First-principles data

G0W0@ωB97X-D3(BJ)//ωB97X-D3(BJ) run on gaseous PtI4, name: platinum tetraiodide (remark: not checked against measurements) finished: binding energy of occupied level 1, counted from the highest, with levels of like energy grouped = 8.9 eV, binding energy of occupied level 2, counted from the highest, with levels of like energy grouped = 9.0 eV, binding energy of occupied level 3, counted from the highest, with levels of like energy grouped = 9.1 eV, binding energy of occupied level 4, counted from the highest, with levels of like energy grouped = 9.3 eV, binding energy of occupied level 5, counted from the highest, with levels of like energy grouped = 9.3 eV, binding energy of occupied level 6, counted from the highest, with levels of like energy grouped = 9.5 eV